Calculations on calcium sulfide (100) [Fm3̄m]/CaMg₂Sb₂(0001) [P3̄m1] with r2SCAN+rVV10 yield an interfacial work of separation of 0.796 J m-2, a minimum interfacial distance of 2.55 Å and an interface dipole of -0.831 eV.